Computed values

crystal; method; remark; dissociation energy at 0 K [eV]
the gas-phase dissociation Si(O)H(OH) → Si(O)H + OH; ωB97M-V//ωB97X-D3(BJ); not checked against measurements; 5.42